Simulation summary

A neutral C interstitial in Ti10PdSb5 [C2] (32-atom cell) was studied in LDA, where its average DOS within approximately ±0.4 eV of the Fermi level equals 0.959 states/eV per atom.

Within optPBE-vdW, a substitutional Cd impurity at the Mg site (CdMg) in Mg2Y3Al [P-3m1, no. 164] (1 in 12) is found to have an average DOS within approximately ±0.4 eV of the Fermi level of 0.871 states/eV per atom.

Within evGW@r²SCAN, a substitutional Al impurity at the Ga site (AlGa) in NaCl-type gallium nitride (12.5% Al) is found to have a calculated largest spacing between adjacent energy levels near the Fermi level of 2.256 eV and a calculated energy of the lowest unoccupied state relative to the highest occupied state of 2.256 eV. In experiments on undoped GaN (P63mc), the band gap is 3.42 eV (direct).

A substitutional Hg impurity at the Ga site (HgGa) in BaRh2GaAs [I4mm, no. 107] (1 in 5) was studied in r²SCAN+SOC, where its substitution energy E_sub equals 1.11 eV.

Mn6GeSn [Pm-3, no. 200] was studied in r²SCAN+rVV10, where its average DOS within approximately ±0.4 eV of the Fermi level equals 0.576 states/eV per atom, its electron spin polarization in an energy window around E_F equals -55.10 % and its largest atomic spin magnetic moment equals 3.760 μ_B.

Pb4SnTe5 [I4/mmm, no. 139] was studied in r²SCAN+rVV10, where its hole effective mass m_h* harmonically averaged over directions equals 0.117 mₑ.

Within r²SCAN, a substitutional Bi impurity at the P site (BiP) (6-fold site) in α-tungsten diphosphide (1 in 24) is found to have a unit-cell edge length a of 8.571 Å, a b-axis lattice constant of 3.215 Å, a c lattice constant of 7.508 Å, an avg. dopant–NN distance (6 neighbors) of 2.715 Å and a lattice volume change on a per-atom basis of 2.582 %.

Within r²SCAN, a substitutional Zr impurity at the Hf site (ZrHf) in Ti3HfCN3 [Pm-3m, no. 221] (1 in 4) (remark: doubtful) is found to have a substitution energy E_sub of 0.17 eV.

MnPt2Se6 [C2/m, no. 12] was studied in r²SCAN, where its largest atomic spin magnetic moment equals 3.358 μ_B.

The (100) surface of AgAl [P4/mmm] (12.8 Å film) was studied in HISS, where its calculated energy band gap equals 0.00 eV.

Within GGA-PBEsol, Ni3In4 [C2/m, no. 12] is found to have a lowest zone-centre optic mode frequency (negative when imaginary) of 72.22 cm-1.

A substitutional Ga impurity at the In site (GaIn) in CsCl-type RhIn [Pm-3m, no. 221] (1 in 16) was studied in r²SCAN, where its substitution energy E_sub equals -0.12 eV.